Calculated properties

| compound | space group | theory | result |
|---|---|---|---|
| Cs3Na2CuF9 (cesium sodium copper fluoride) | P-3m1, trigonal | DFT-r2SCAN | Vzz(Na) -0.35 ×10²¹ V/m²; asymmetry parameter of the electric field gradient at Na 0.32; magnitude of CQ(Na) 0.881 MHz; maximum sodium nuclear quadrupole resonance (NQR) frequency 0.448 MHz; Vzz(Cu) -0.64 ×10²¹ V/m²; asymmetry parameter of the electric field gradient at Cu 0.12 |
| SnLaOSe2 | P4/nmm, tetragonal | r2SCAN+rVV10 | Vzz(La) 8.25 ×10²¹ V/m²; asymmetry parameter of the electric field gradient at La 0.00; magnitude of CQ(La) 41.1 MHz; maximum lanthanum nuclear quadrupole resonance (NQR) frequency 8.80 MHz; Vzz(Sn) -15.0 ×10²¹ V/m²; asymmetry parameter of the electric field gradient at Sn 0.00 |
| Ni3Ga | I4/mmm | DFT-r2SCAN | Vzz(Ga) -0.42 ×10²¹ V/m²; asymmetry parameter of the electric field gradient at Ga 0.00; magnitude of CQ(Ga) 1.74 MHz; maximum gallium nuclear quadrupole resonance (NQR) frequency 0.871 MHz |
| Ta2Nb5Pd2 | P-1 | DFT-r2SCAN | Vzz(Ta) 12.4 ×10²¹ V/m²; asymmetry parameter of the electric field gradient at Ta 0.32; magnitude of CQ(Ta) 948 MHz; maximum tantalum nuclear quadrupole resonance (NQR) frequency 201 MHz; Vzz(Pd) -2.61 ×10²¹ V/m²; asymmetry parameter of the electric field gradient at Pd 0.70 |
| Ca5In2As (calcium indium arsenide) | I4/mcm, tetragonal | DFT-r2SCAN | Vzz(In) -15.4 ×10²¹ V/m²; asymmetry parameter of the electric field gradient at In 0.28; magnitude of CQ(In) 287 MHz; maximum indium nuclear quadrupole resonance (NQR) frequency 47.5 MHz; Vzz(As) 1.44 ×10²¹ V/m²; asymmetry parameter of the electric field gradient at As 0.00 |
| GaCuPtMg3Y3 | P-6, hexagonal | DFT-r2SCAN | Vzz(Cu) 1.70 ×10²¹ V/m²; asymmetry parameter of the electric field gradient at Cu 0.00; magnitude of CQ(Cu) 9.05 MHz; maximum copper nuclear quadrupole resonance (NQR) frequency 4.53 MHz; Vzz(Ga) 3.03 ×10²¹ V/m²; asymmetry parameter of the electric field gradient at Ga 0.00 |
| Pt2InSi2 (platinum indium silicide) | C2/m, monoclinic | DFT-r2SCAN | Vzz(In) -22.3 ×10²¹ V/m²; asymmetry parameter of the electric field gradient at In 0.67; magnitude of CQ(In) 416 MHz; maximum indium nuclear quadrupole resonance (NQR) frequency 66.8 MHz; Vzz(Si) 2.48 ×10²¹ V/m²; asymmetry parameter of the electric field gradient at Si 0.01 |
| LaWC2 (lanthanum tungsten carbide) | Pnma, orthorhombic | DFT-r2SCAN | Vzz(La) 10.6 ×10²¹ V/m²; asymmetry parameter of the electric field gradient at La 0.61; magnitude of CQ(La) 52.9 MHz; maximum lanthanum nuclear quadrupole resonance (NQR) frequency 10.9 MHz; Vzz(W) -17.3 ×10²¹ V/m²; asymmetry parameter of the electric field gradient at W 0.46 |
| Ti-Mn-Al compound Ti2MnAl | P4/mmm, tetragonal | DFT-r2SCAN | Vzz(Ti) 0.39 ×10²¹ V/m²; asymmetry parameter of the electric field gradient at Ti 0.00; magnitude of CQ(Ti) 2.30 MHz; maximum titanium nuclear quadrupole resonance (NQR) frequency 0.493 MHz; Vzz(Mn) 1.94 ×10²¹ V/m²; asymmetry parameter of the electric field gradient at Mn 0.00 |
| Ba-Ca-Pd-In compound Ba2CaPd4In3 | P-4m2, tetragonal | DFT-r2SCAN | Vzz(Ba) -4.49 ×10²¹ V/m²; asymmetry parameter of the electric field gradient at Ba 0.51; magnitude of CQ(Ba) 25.6 MHz; maximum barium nuclear quadrupole resonance (NQR) frequency 13.4 MHz; Vzz(Ca) 3.37 ×10²¹ V/m²; asymmetry parameter of the electric field gradient at Ca 0.00 |
| TeSe | Fddd, orthorhombic | r2SCAN+rVV10 | Vzz(Te) -97.0 ×10²¹ V/m²; asymmetry parameter of the electric field gradient at Te 0.33; Vzz(Se) -51.9 ×10²¹ V/m²; asymmetry parameter of the electric field gradient at Se 0.45 |
| barium tungsten oxide | P21/m, monoclinic | DFT-r2SCAN | Vzz(Ba) 11.4 ×10²¹ V/m²; asymmetry parameter of the electric field gradient at Ba 0.67; magnitude of CQ(Ba) 65.0 MHz; maximum barium nuclear quadrupole resonance (NQR) frequency 34.8 MHz; Vzz(W) 51.3 ×10²¹ V/m²; asymmetry parameter of the electric field gradient at W 0.18 |
| Cs-In-Pb compound Cs5InPb8 | R-3m, rhombohedral | DFT-r2SCAN | Vzz(In) -10.8 ×10²¹ V/m²; asymmetry parameter of the electric field gradient at In 0.00; magnitude of CQ(In) 202 MHz; maximum indium nuclear quadrupole resonance (NQR) frequency 33.6 MHz |
| Ba-Mg-Au compound Ba8MgAu4 | C2/m, monoclinic | DFT-r2SCAN | Vzz(Mg) -0.25 ×10²¹ V/m²; asymmetry parameter of the electric field gradient at Mg 0.78; magnitude of CQ(Mg) 1.22 MHz; maximum magnesium nuclear quadrupole resonance (NQR) frequency 0.334 MHz |
| Tb5Ge3B | P63/mcm, hexagonal | DFT-r2SCAN | Vzz(Ge) 8.57 ×10²¹ V/m²; asymmetry parameter of the electric field gradient at Ge 0.29; magnitude of CQ(Ge) 40.6 MHz; maximum germanium nuclear quadrupole resonance (NQR) frequency 6.72 MHz; Vzz(B) 0.58 ×10²¹ V/m²; asymmetry parameter of the electric field gradient at B 0.00 |
| Ag4SnP10 (silver tin phosphide) | R3m, rhombohedral | DFT-r2SCAN | Vzz(Sn) -11.8 ×10²¹ V/m²; asymmetry parameter of the electric field gradient at Sn 0.00 |
| Cs4PbU3O12 (cesium lead uranium oxide) | Im-3m, cubic | DFT-r2SCAN | Vzz(Cs) 7.27 ×10²¹ V/m²; asymmetry parameter of the electric field gradient at Cs 0.00; magnitude of CQ(Cs) 0.603 MHz; maximum cesium nuclear quadrupole resonance (NQR) frequency 0.129 MHz; Vzz(Pb) 0.00 ×10²¹ V/m²; Vzz(U) 32.4 ×10²¹ V/m² |
| C34H28CoN4O10 | P-1, triclinic | r2SCAN+rVV10 | Vzz(Co) -13.5 ×10²¹ V/m²; asymmetry parameter of the electric field gradient at Co 0.89; magnitude of CQ(Co) 137 MHz; maximum cobalt nuclear quadrupole resonance (NQR) frequency 26.8 MHz |
| BiBa6Te2I3 | C2/m, monoclinic | r2SCAN+rVV10 | Vzz(Bi) 7.52 ×10²¹ V/m²; asymmetry parameter of the electric field gradient at Bi 0.05; magnitude of CQ(Bi) 76.7 MHz; maximum bismuth nuclear quadrupole resonance (NQR) frequency 12.8 MHz; Vzz(Te) 3.52 ×10²¹ V/m²; asymmetry parameter of the electric field gradient at Te 0.00 |
| Sn2Na3ClF6 | R-3c, rhombohedral | DFT-r2SCAN | Vzz(Sn) -27.1 ×10²¹ V/m²; asymmetry parameter of the electric field gradient at Sn 0.00; Vzz(Cl) -1.08 ×10²¹ V/m²; asymmetry parameter of the electric field gradient at Cl 0.00; magnitude of CQ(Cl) 2.13 MHz; maximum chlorine nuclear quadrupole resonance (NQR) frequency 1.06 MHz |
| SrCo2Al3 | Cmcm | DFT-r2SCAN | Vzz(Sr) -5.69 ×10²¹ V/m²; asymmetry parameter of the electric field gradient at Sr 0.02; magnitude of CQ(Sr) 42.0 MHz; maximum strontium nuclear quadrupole resonance (NQR) frequency 6.99 MHz; Vzz(Co) -1.51 ×10²¹ V/m²; asymmetry parameter of the electric field gradient at Co 0.01 |
| Sc-Ni-Ga compound Sc3Ni2Ga7 | Cmmm, orthorhombic | DFT-r2SCAN | Vzz(Ni) -1.27 ×10²¹ V/m²; asymmetry parameter of the electric field gradient at Ni 0.11; magnitude of CQ(Ni) 4.97 MHz; maximum nickel nuclear quadrupole resonance (NQR) frequency 2.49 MHz |
| Sb3SeI4Cl3 | P3m1, trigonal | r2SCAN+rVV10 | Vzz(Cl) -12.0 ×10²¹ V/m²; asymmetry parameter of the electric field gradient at Cl 0.07; magnitude of CQ(Cl) 23.8 MHz; maximum chlorine nuclear quadrupole resonance (NQR) frequency 11.9 MHz |
| ScPtP (scandium platinum phosphide) | Pnma, orthorhombic | DFT-r2SCAN | Vzz(Sc) -1.39 ×10²¹ V/m²; asymmetry parameter of the electric field gradient at Sc 0.75; magnitude of CQ(Sc) 7.41 MHz; maximum scandium nuclear quadrupole resonance (NQR) frequency 1.49 MHz; Vzz(P) 4.72 ×10²¹ V/m²; asymmetry parameter of the electric field gradient at P 0.59 |